First-principles data

## SnSi2N2 (Cmc21), temperature: 300, mass of: Sn, mass: 28.0
Boltzmann equation in r2SCAN, with Sn's mass set to 28 results
mean lattice thermal conductivity at 300 K by the Boltzmann equation in r2SCAN, with one element's mass changed: 72.48 W/(m K)
lattice thermal conductivity in its best direction at 300 K by the Boltzmann equation in r2SCAN, with one element's mass changed: 91.27 W/(m K)
lattice thermal conductivity in its worst direction at 300 K by the Boltzmann equation in r2SCAN, with one element's mass changed: 52.62 W/(m K)
ratio of the best direction's lattice thermal conductivity to the worst's at 300 K by the Boltzmann equation in r2SCAN, with one element's mass changed: 1.73
mean lattice thermal conductivity with one isotope of each element at 300 K by the Boltzmann equation in r2SCAN, with one element's mass changed: 75.25 W/(m K)
mean width of the phonons, as a share of their frequency, at 300 K by the Boltzmann equation in r2SCAN, with one element's mass changed: 0.32 %

## CaWN2 (P63/mmc), temperature: 300, mass of: W, mass: 96.0
Boltzmann equation in r2SCAN, with W's mass set to 96 results
mean lattice thermal conductivity at 300 K by the Boltzmann equation in r2SCAN, with one element's mass changed: 67.10 W/(m K)
lattice thermal conductivity in its best direction at 300 K by the Boltzmann equation in r2SCAN, with one element's mass changed: 82.41 W/(m K)
lattice thermal conductivity in its worst direction at 300 K by the Boltzmann equation in r2SCAN, with one element's mass changed: 36.49 W/(m K)
ratio of the best direction's lattice thermal conductivity to the worst's at 300 K by the Boltzmann equation in r2SCAN, with one element's mass changed: 2.26
mean lattice thermal conductivity with one isotope of each element at 300 K by the Boltzmann equation in r2SCAN, with one element's mass changed: 73.36 W/(m K)
mean width of the phonons, as a share of their frequency, at 300 K by the Boltzmann equation in r2SCAN, with one element's mass changed: 0.33 %

## Al2WO6 (P42/mnm), temperature: 300, mass of: W, mass: 27.0
Boltzmann equation in r2SCAN, with W's mass set to 27 results
mean lattice thermal conductivity at 300 K by the Boltzmann equation in r2SCAN, with one element's mass changed: 21.06 W/(m K)
lattice thermal conductivity in its best direction at 300 K by the Boltzmann equation in r2SCAN, with one element's mass changed: 21.93 W/(m K)
lattice thermal conductivity in its worst direction at 300 K by the Boltzmann equation in r2SCAN, with one element's mass changed: 20.63 W/(m K)
ratio of the best direction's lattice thermal conductivity to the worst's at 300 K by the Boltzmann equation in r2SCAN, with one element's mass changed: 1.06
mean lattice thermal conductivity with one isotope of each element at 300 K by the Boltzmann equation in r2SCAN, with one element's mass changed: 21.21 W/(m K)
mean width of the phonons, as a share of their frequency, at 300 K by the Boltzmann equation in r2SCAN, with one element's mass changed: 1.31 %

## Ge6W8Mo3As6Te5Se2S15 (P3), temperature: 300, mass of: Se, mass: 32.1
Boltzmann equation in r2SCAN+rVV10, with Se's mass set to 32.1 results
mean lattice thermal conductivity at 300 K by the Boltzmann equation in r2SCAN, with one element's mass changed: 31.77 W/(m K)
mean lattice thermal conductivity with one isotope of each element at 300 K by the Boltzmann equation in r2SCAN, with one element's mass changed: 39.11 W/(m K)
mean width of the phonons, as a share of their frequency, at 300 K by the Boltzmann equation in r2SCAN, with one element's mass changed: 0.31 %
share of the lattice thermal conductivity that is tunnelling between modes at 300 K by the Boltzmann equation in r2SCAN, with one element's mass changed: 2.10 %
share of the heat-carrying phonons' scattering that is by four-phonon collisions at 300 K by the Boltzmann equation in r2SCAN, with one element's mass changed: 7.6 %
free path beyond which half of the heat is carried at 300 K by the Boltzmann equation in r2SCAN, with one element's mass changed: 206.6 nm

## YGa(BO3)2 (R-3), temperature: 300, grain: 20, mass of: Ga, mass: 27.0
Boltzmann equation in r2SCAN, with Ga's mass set to 27 results
mean lattice thermal conductivity at 300 K by the Boltzmann equation in r2SCAN, with one element's mass changed: 10.40 W/(m K)
lattice thermal conductivity in its best direction at 300 K by the Boltzmann equation in r2SCAN, with one element's mass changed: 10.87 W/(m K)
lattice thermal conductivity in its worst direction at 300 K by the Boltzmann equation in r2SCAN, with one element's mass changed: 9.45 W/(m K)
ratio of the best direction's lattice thermal conductivity to the worst's at 300 K by the Boltzmann equation in r2SCAN, with one element's mass changed: 1.15
mean lattice thermal conductivity with one isotope of each element at 300 K by the Boltzmann equation in r2SCAN, with one element's mass changed: 10.48 W/(m K)
mean width of the phonons, as a share of their frequency, at 300 K by the Boltzmann equation in r2SCAN, with one element's mass changed: 1.48 %

## CsRbGa2O4 (Pbca), temperature: 300, mass of: Cs, mass: 85.5
Boltzmann equation in r2SCAN+rVV10, with Cs's mass set to 85.5 results
mean lattice thermal conductivity at 300 K by the Boltzmann equation in r2SCAN, with one element's mass changed: 1.50 W/(m K)
mean lattice thermal conductivity with one isotope of each element at 300 K by the Boltzmann equation in r2SCAN, with one element's mass changed: 1.51 W/(m K)
mean width of the phonons, as a share of their frequency, at 300 K by the Boltzmann equation in r2SCAN, with one element's mass changed: 4.35 %
share of the lattice thermal conductivity that is tunnelling between modes at 300 K by the Boltzmann equation in r2SCAN, with one element's mass changed: 43.05 %
share of the heat-carrying phonons' scattering that is by four-phonon collisions at 300 K by the Boltzmann equation in r2SCAN, with one element's mass changed: 17.8 %
free path beyond which half of the heat is carried at 300 K by the Boltzmann equation in r2SCAN, with one element's mass changed: 16.3 nm

## Mg3VS4 (Pm-3m), temperature: 300, mass of: V, mass: 24.3
Boltzmann equation in r2SCAN+rVV10, with V's mass set to 24.3 results
remark: without scattering by spins
mean lattice thermal conductivity at 300 K by the Boltzmann equation in r2SCAN, with one element's mass changed: 24.58 W/(m K)
lattice thermal conductivity in its best direction at 300 K by the Boltzmann equation in r2SCAN, with one element's mass changed: 24.58 W/(m K)
lattice thermal conductivity in its worst direction at 300 K by the Boltzmann equation in r2SCAN, with one element's mass changed: 24.58 W/(m K)
ratio of the best direction's lattice thermal conductivity to the worst's at 300 K by the Boltzmann equation in r2SCAN, with one element's mass changed: 1.00
mean lattice thermal conductivity with one isotope of each element at 300 K by the Boltzmann equation in r2SCAN, with one element's mass changed: 25.69 W/(m K)
lattice thermal conductivity along a at 300 K by the Boltzmann equation in r2SCAN, with one element's mass changed: 24.58 W/(m K)

## Lu2O2Se (P-3m1), temperature: 300, mass of: Lu, mass: 45.0
Boltzmann equation in r2SCAN+rVV10, with Lu's mass set to 45 results
mean lattice thermal conductivity at 300 K by the Boltzmann equation in r2SCAN, with one element's mass changed: 17.05 W/(m K)
lattice thermal conductivity in its best direction at 300 K by the Boltzmann equation in r2SCAN, with one element's mass changed: 18.43 W/(m K)
lattice thermal conductivity in its worst direction at 300 K by the Boltzmann equation in r2SCAN, with one element's mass changed: 14.31 W/(m K)
ratio of the best direction's lattice thermal conductivity to the worst's at 300 K by the Boltzmann equation in r2SCAN, with one element's mass changed: 1.29
mean lattice thermal conductivity with one isotope of each element at 300 K by the Boltzmann equation in r2SCAN, with one element's mass changed: 17.84 W/(m K)
mean width of the phonons, as a share of their frequency, at 300 K by the Boltzmann equation in r2SCAN, with one element's mass changed: 0.86 %